We ran r²SCAN on Rh₂YCa in Fm3̄m and found that its ħω_p (intraband, unscreened) is 5.80 eV, its energy of the lowest-lying plasmon is 10.50 eV, its quasi-static Q_LSPR (−ε1/ε2) at 633 nm is 0.63, its fraction of incident sunlight absorbed by an opaque specimen is 37 %, its light transmittance τv of a 10 nm layer is 43 % and its mean interband ε″ (800–2500 nm) is 26. We ran r2SCAN+rVV10 on TlKTeSe₄ in Cm and found that its electron band mass is 0.31 m0.